First-principles data

SiBCN glass (H atomic fraction 8%, model stoichiometry Si28B24N54C8H10), reaction B-C + CH3OH → B-OCH3 + H-C of one molecule with one B-C bond, at one 1.65 Å bond picked for a low transition state, with the attacked B bonded to 2 N and 1 C, and the leaving C to 3 B and 1 Si at angles of 103°, 113° and 117° to the bond, with the molecule beside it, before it reacts by r²SCAN+rVV10 (remark: the glass is a bond-switching model) => Bader charge on the attacked B atom 2.15 e, net Bader charge on the departing C -2.59 e, Bader charge on the O atom of the molecule -1.24 e, partial charge (Bader) on the transferred H 0.65 e